DFT results

| crystal | space group | functional | result |
|---|---|---|---|
| KNaPbF6 | P-31c, no. 163 | r2SCAN meta-GGA | formation enthalpy -2.59 eV/atom |
| C20H10ClFN2O | P-1, no. 2 | r2SCAN+rVV10 shifted to the HSE06 gap | RI (long-wavelength limit) 2.01; electronic contribution to the dielectric constant 4.02; index of refraction n for 589 nm light 2.38; birefringence Δn at long wavelengths 0.567; birefringence at 589 nm 1.104; absorption threshold for vertical transitions at α = 1 μm⁻¹ 2.15 eV |
| SrRhAs | P213 | r2SCAN meta-GGA | minimum Rh–As interatomic distance 2.36 Å; minimum Sr–Rh interatomic distance 3.24 Å |
| CrTa2O5N | C2/m, no. 12 | r2SCAN+U | CBM effective mass 1.30 m₀ |
| Cs2KAg2F7 | I4/mmm, no. 139 | r2SCAN meta-GGA | formation enthalpy -2.20 eV/atom |
| Ti4In3 | P6/mmm, no. 191 | r2SCAN meta-GGA | cell volume per atom 19.1 Å^3/atom |
| arsenic trioxide (As2O3) | P21, no. 4 | r2SCAN+rVV10 | per-atom electron population of the occupied As(4s) states 1.4; centroid of the occupied As 4s PDOS (E_VBM = 0) -7.26 eV; per-atom electron population of the occupied As(4p) states 1.7; centroid of the occupied As 4p PDOS (E_VBM = 0) -4.08 eV; per-atom electron population of the occupied O(2p) states 4.9; centroid of the occupied O 2p PDOS (E_VBM = 0) -3.63 eV |
| Sr2CuIrO6 | I4/m | r2SCAN meta-GGA | minimum Ir–O interatomic distance 1.93 Å; minimum Cu–O interatomic distance 1.94 Å; minimum Sr–O interatomic distance 2.60 Å |
| RbH2PO2 | Pnma | r2SCAN meta-GGA | per-atom electron population of the occupied O(2p) states 5.1; centroid of the occupied O 2p PDOS (E_VBM = 0) -1.70 eV |
| CaRuB4 | Cmmm, no. 65 | r2SCAN meta-GGA | minimum B–B interatomic distance 1.71 Å; minimum Ru–B interatomic distance 2.29 Å; minimum Ca–B interatomic distance 2.64 Å |
| Tl3PbNi2F9 | P-3m1, no. 164 | r2SCAN+U | mh (∥ ab) 3.4 m₀; effective mass of holes in the c direction 17 m₀ |
| HfBi2 | I4/mcm, no. 140 | r2SCAN+rVV10 | formation enthalpy -0.21 eV/atom |